Within r2SCAN shifted to the HSE06 gap, La(SeO<sub>3</sub>)F in P2<sub>1</sub>/c, #14 is found to have a refractive index at 589 nm (at 27° from c) of 1.76, a refractive index at 589 nm (along b) of 1.86 and a refractive index at 589 nm (at 15° from a) of 1.93.
Within r2SCAN shifted to the HSE06 gap, Ba<sub>3</sub>SrY<sub>8</sub>Cu<sub>4</sub>O<sub>20</sub> in Pm, #6 is found to have a refractive index at 589 nm (along a) of 1.97, a refractive index at 589 nm (along b) of 2.04 and a refractive index at 589 nm (along c) of 2.07.